First-principles data

r²SCAN predicts that a neutral vacant N site (Va_N) in orthorhombic KVN2 (Pbca) has a ΔM_tot per vacancy of 0.00 μ_B.

r²SCAN predicts that triclinic Ga8Ta7VF48 (P1) has a D_calc of 4.33 g cm⁻³ and a cohesive energy of the solid of 4.97 eV atom⁻¹.

HSE predicts that hexagonal Gd3WO6(BO3) (P6_3) has a computed bandgap energy of 4.82 eV.

a learned potential, on slabs that it relaxed and DFT didn't gives 3R-cuprous ferrite a Wulff-averaged surface energy from slabs optimized by a machine learning interatomic potential without DFT relaxation of 0.97 J m⁻², a surface area share of the dominant form in the equilibrium morphology (slabs relaxed by ML potential, not DFT) of 88 %, a Wulff shape flatness (MLIP-relaxed slabs, no DFT relaxation) of 1, an equilibrium morphology elongation (slabs optimised with an ML potential, not with DFT) of 1.858 and a Wulff particle sphericity Ψ (surface slabs relaxed by a machine-learning force field, not DFT) of 0.81.

r2SCAN+rVV10 gives Ba2ZnSi2O7 (C2/c) a magnetic moment per atom of 0.00 μB/atom.

r²SCAN predicts that one-dimensional long-period superstructure PdCu3(101) (P4/mmm) has a specific surface energy of 1.83 J m⁻².

r²SCAN gives rhombohedral Fe2Co2Ge (R-3m) a modulus of rigidity (G) of 103 GPa and an elastic modulus of 264 GPa.

HSE gives monoclinic Hg7Cd24NbTe32 (Cm) a computed bandgap energy of 0.00 eV.